Simulation summary

[RPBE] t-ZrO2, (100) in-plane biaxial strain of -4.5%: calculated smallest direct gap = 3.898 eV; vs experiment: ZrO2 (tetragonal, P42/nmc): smallest direct gap = 5.87 eV (film, nanostructure, 5 nm layers in Al2O3 nanolaminate, Al2O3 absorption subtracted, optical transmission and reflection)
[DFT-LDA] Ta2Nb3As5 (R-3m): calculated band gap = 0.00 eV
[GGA-PBE] Mn2Fe3PdNi4 (P4mm), +1.5% uniaxial strain along [110], other dimensions held: calculated band gap = 0.00 eV
[r²SCAN] Ni3Ir5Ge4 (Pmm2) (remark: doubtful: it includes the strain energy of another functional's geometry): formation energy = -0.06 eV/atom
[GGA-PBEsol] hcp Ni (P63/mmc), -1.5% biaxial strain in the (0001) plane: lowest optical phonon at the zone centre (negative if imaginary) = 135.3 cm⁻¹
[GGA-PBEsol] ScGaO3 (R3): calculated smallest direct gap = 4.043 eV
[MACE-MPA-0 (machine-learned potential)] NbTi2Zr4N7 (R-3m), (0001) in-plane biaxial strain of +1%: energy relative to the unstrained cell = 2.692 meV/atom, mean in-plane stress, positive in tension = 3.809 GPa
[DFT-LDA] AlIn6P7 (I-4m2): volume = 24.1 Å³/atom
[r2SCAN+rVV10] AlB7P8 (Imm2): hole mass (harmonic mean over directions) = 0.442 m_e
[PET-OMat-S (machine-learned potential)] CoRhLu (Imma): lowest optical phonon at the zone centre (negative if imaginary) = 84.78 cm⁻¹
[GGA-PBE] GaLu5Y2N8 (P4/mmm) (remark: doubtful: so small a gap may close between the k-points): calculated band gap = 0.06 eV
[MACE-MPA-0 (machine-learned potential)] AlGaSc2S5O (Cm) (remark: without LO-TO splitting): highest zone-center phonon frequency = 532 cm-1
[GGA-PBE] AlYGe (I41md), cell parameters taken from LaAlGe: density of states within about 0.2 eV of the Fermi level = 0.254 states/eV per atom
[MACE-MPA-0 (machine-learned potential)] AlGa2ScO6 (R3): shear modulus (Hill average) = 85.11 GPa, Young's modulus (Hill average) = 222.3 GPa, elastic constant C11 = 336.0 GPa, elastic constant C12 = 155.5 GPa, elastic constant C13 = 113.1 GPa, elastic constant C33 = 296.0 GPa
[revPBE+D3(BJ)] ordered In0.5Ga0.25Al0.25As (Cm) (remark: doubtful: it includes the strain energy of another functional's geometry): formation energy = -0.17 eV/atom
[GGA-PBEsol] Cu2ScAlO4 (P-6m2), -1.5% biaxial strain in the (11-20) plane: volume = 11.1 Å³/atom